Calculated properties

GGA-PBEsol predicts that Mg3Hg2Se5 (space group I-4m2) has a directionally averaged hole effective mass (harmonic mean) of 0.270 m_e, an isotropic shear modulus μ (Hill approximation) of 14.55 GPa, a Young's modulus (Voigt–Reuss–Hill average) of 39.70 GPa, an elastic constant C$_{11}$ of 74.04 GPa and an elastic constant C$_{12}$ of 30.99 GPa.

DFT-LDA predicts that Ba$_{4}$O$_{3}$F (space group Pm$\bar{3}$m) has a calculated E$_{g}$ of 0.0 eV.